First-principles data

formula; symmetry; case; theory; defect formation energy [eV]
tetragonal Pd2Si; P4/nmm, #129; neutral missing Pd atom (9-fold site), 24-atom cell, Si-rich; PET-OMat-S (machine-learned potential); 0.92